Simulation summary

[DFT-r2SCAN] TaZn3 (space group Pm-3m): net spin moment = 0.00 Bohr magnetons per atom
[DFT-r2SCAN] Al2SbP (space group I-42d): net spin moment = 0.00 Bohr magnetons per atom
[DFT-r2SCAN] TlTiWO5F (space group Ima2): net spin moment = 0.00 Bohr magnetons per atom
[DFT-r2SCAN] AcAu3Si (space group I4mm): net spin moment = 0.00 Bohr magnetons per atom
[r2SCAN+rVV10] Nb3WMo (space group I4mm): net spin moment = 0.00 Bohr magnetons per atom
[DFT-r2SCAN] KGd(CO3)2 (space group P3m1): net spin moment = 0.00 Bohr magnetons per atom
[DFT-r2SCAN] Fe2MnAl (space group I4/mmm): net spin moment = 0.00 Bohr magnetons per atom [experiment: Fe2MnAl (L21): saturation moment per atom = 0.395 μB (spontaneous magnetisation at 4.2 or 5 K)]
[r2SCAN+rVV10] Ag2CuSbS4 (space group I-4): net spin moment = 0.00 Bohr magnetons per atom